Calculations on CuCd2AlS4 (space group I-4) (temperature: 600, bands: hse06, carriers: holes, doping: 19) with r2SCAN's bands fitted to HSE06's (with spin-orbit coupling) yield a band gap of the bands used, in HSE06 with spin-orbit coupling of 2.20 eV.

Calculations on Sc2RhIn (space group Fm-3m) with r2SCAN+rVV10 yield a bulk modulus of 111 GPa.